{"compound": "reaction AlH(CH3)2* → Al(CH3)2* + H* on Al/Ni-terminated NiAl(110) precovered with 3.7 (Cp) per nm²", "system": "1.64 nm² cell", "method": "rev-vdW-DF2", "remark": "the layer rearranges into a higher form than its reference, and a lower one may exist", "breaking Al-H bond distance at the TS [Å]": 2.73, "magnitude of the imaginary frequency at the transition state in the rigid-slab approximation [cm^-1]": 328, "net charge on the adsorbate at the saddle point (Bader partitioning) [e]": 0.11, "ΔE_ZPE‡ for the forward reaction [eV]": -0.07}
{"compound": "Ge(001)–GeO2 interface", "system": "Ge atom (bonded to 3 O at 1.75 to 1.77 Å and 1 Ge at 2.51 Å; 1.4 Å from the defect's centre; 2.9 Å into the amorphous GeO2 from the interface) at an O vacancy (charge 0; 1.5 Å into the amorphous GeO2 from the interface) in a stack", "method": "HSE06 ΔSCF", "remark": "atoms' shifts narrowly missed their lab check; one small model of the interface", "Ge 2p core-level shift (CLS) referenced to the same atom in the defect-free cell [eV]": -0.66}
{"compound": "β-Si3N4", "space_group": "P63/m", "system": "boron–silicon defect pair (B_{Si}–Si_{N}), charge +1, spin 1/2, on the N site with 3 Si at a mean 1.73 Å, about C1 symmetry, nucleus: B with 3 N at 1.51 to 1.55 Å and 1 Si at 2.17 Å, part of the defect, 2.17 Å from the atom with the most spin", "method": "HSE06 hybrid DFT", "remark": "in a test radical the isotropic part was over 25% off the all-electron value", "A(¹¹B) principal value (smallest in magnitude) [MHz]": -13.7, "intermediate-magnitude principal value of the ¹¹B hyperfine tensor [MHz]": -14.2, "principal ¹¹B hyperfine coupling constant with the largest absolute value [MHz]": 17.5, "core contribution to A_iso(¹¹B) [MHz]": -10.6}
{"compound": "•N≡Ga3 dangling bond with an added F, near the interface of Al2SiO5 on GaN(0001)", "system": "1.2 Å into the GaN from interface 2, the N face, (000-1), of GaN against Al2SiO5", "method": "HSE06 hybrid DFT", "remark": "one site in one model; shallow levels aren't counted; a lower structure may be missing; the passivant doesn't stay bonded at the defect; the defect moves or rebonds away from this site; its depth differs with its charge", "stable charge state at the VBM of GaN [e]": 0.00, "charge state with the lowest formation energy for EF at the CBM of GaN [e]": -2}
{"compound": "α-quartz SiO2(0001) with 9.7 geminal silanols per nm²", "system": "etch step (*O)2Si(OH)2 + HF(g) + NH3(g) → (*O)2SiF(OH) + H2O(g) + NH3(g) (HF replacing OH, with NH3 as the proton's relay), 1.44 nm² cell", "method": "ωB97M-V//r2SCAN+rVV10", "remark": "r2SCAN+rVV10 missed its lab check on barriers; a barrierless path may exist; a higher saddle may lie on the way; the saddle covers only a later part of the step; the saddle covers only part of the step; the saddle may be that of another motion", "activation energy of the reverse reaction, measured from the adsorbed products [eV]": 0.37}
{"compound": "GeO2 with an amorphous structure", "system": "one N2 molecule, at one cell's bottleneck, in a ring of 7 Ge and 7 O atoms, centred 2.2 Å from the nearest atom of the undisturbed glass, closest contact N to O 2.55 Å", "method": "transition-state theory on r2SCAN+rVV10", "remark": "not checked against measurements; a learned potential made the glass; uncertain by an order of magnitude or more; a real film may be far more permeable", "common logarithm of that cell's permeation coefficient in mol/(m s Pa) for a dilute gas at 25 °C": -26.7, "common logarithm of that cell's permeation coefficient in mol/(m s Pa) for a dilute gas at 200 °C": -22.4, "common logarithm of that cell's permeation coefficient in mol/(m s Pa) for a dilute gas at 400 °C": -20.2}
{"compound": "ferroelectric orthorhombic HfO2", "system": "nitrogen–titanium defect pair (N_{O}–Ti_{Hf}), charge +1, at a 3-fold site of O, C1 symmetry, local vibrational mode: the only one, mainly a stretch of O-N", "method": "HSE06 at r2SCAN's lattice", "remark": "its lab check passed, but had no case like this; may lie within the host's longitudinal optical band", "ν_harm [cm^-1]": 890}
{"compound": "monoclinic ZrO2", "space_group": "P21/c", "system": "Mg on Zr's site next to Nb on Zr's site, charge -2, spin 1/2, about C1 symmetry, nucleus: O with 1 Zr at 1.98 Å, 1 Nb at 1.99 Å and 1 Mg at 2.16 Å, 1.99 Å from the atom with the most spin", "method": "DD-PBE0 on HSE06 geometries", "remark": "the sign means little, as η is near 1", "quadrupolar coupling constant χ of oxygen-17 [MHz]": -1.62}